Calculated properties

Formula	Space group	Case	Method	DFT-HSE06 adsorption energy of atomic oxygen [eV]	DFT-HSE06 adsorption energy of atomic sulfur [eV]	ΔΔE_ads(O − S) from HSE06 hybrid DFT [eV]
defect chalcopyrite ZnGa2Te4	I-4	(110) surface	the study of adsorption in HSE06 (starting from r²SCAN+rVV10's structures)	1.31	0.50	0.81